rutile O₂V (P4₂/mnm); r²SCAN+SOC; net magnetic moment μ: 0.33 μB per atom
W4Ta3ReSn4 (Amm2); r²SCAN; heat of formation: 0.07 eV per atom
Mn₂Nb₅Ta₅ (Pmmm); PBEsol; density of electronic states g(E) within roughly 0.4 eV on either side of the Fermi level: 1.028 states/eV per atom
PdPt4Ni3 (I4/mmm), +1.5% biaxial strain in the (110) plane; r²SCAN; density of electronic states g(E) within roughly 0.2 eV on either side of the Fermi level: 0.891 states/eV per atom; electron spin polarization in an energy window around EF: -56.79 %; largest on-site spin moment: 1.040 Bohr magnetons
Co₄NbRu₂Ta (Pmm2); MACE-MPA-0 (machine-learned potential); heat of formation: -0.17 eV per atom
B₅Bi₂PSb₂ (Imm2); PET-OMAD-S (machine-learned potential); heat of formation: 0.48 eV per atom
Nb₅Ni₂ (I4/mmm); r²SCAN; lattice parameter along the a axis: 3.225 Å; lattice parameter c: 21.43 Å; mass per unit volume: 8.670 g/cc; mean NN distance: 2.700 Å; minimum first-shell distance around Ni: 2.608 Å; largest Ni–ligand distance in the first coordination shell: 2.640 Å
Hf5In11 (P4mm), on the lattice of Ti5In11; PBEsol; density of electronic states g(E) within roughly 0.4 eV on either side of the Fermi level: 0.376 states/eV per atom